non-crystalline InGaZnO4, O atom (bonded to 2 In and 1 Zn; 2.91 Å from the defect) at an O vacancy holding two H (charge +2; as one H on metal and a hydroxyl; the missing O was bonded to 1 Ga and 3 Zn; nearest metals Zn at 1.8 Å, Zn at 1.9 Å, Zn at 2.7 Å, Ga at 3.1 Å and In at 3.4 Å) | HSE06 on r²SCAN geometries (remark: such values missed their lab check; a learned potential made the glass) | C_Q(¹⁷O): 5.99 MHz